{"compound": "Hg4GeS6", "space_group": "Cc, #9", "system": "-0.75% equibiaxial strain in (001)", "method": "DFT-PBE", "calculated lowest direct band-gap energy E_dir [eV]": 0.349}
{"compound": "Co6HfZr2Si6", "space_group": "C2/m, #12", "system": "+1.5% strain along [100], no Poisson relaxation", "method": "PET-OMat-S (machine-learned potential)", "E_strained − E_unstrained [meV per atom]": 2.783, "uniaxial tensile stress (negative in compression) [GPa]": 4.307}